DFT results

a collision-limit estimate on PBE0-D3(BJ) run on the gas-phase reaction Ga(dmamp) → Ga + dmamp, dmamp: 1-dimethylamino-2-methyl-2-propoxo (remark: not checked against measurements) finished: log10 of an upper bound on the high-pressure rate constant in s⁻¹ at 200 °C = -27.4, log10 of an upper bound on the high-pressure rate constant in s⁻¹ at 300 °C = -19.6, log10 of an upper bound on the high-pressure rate constant in s⁻¹ at 400 °C = -14.1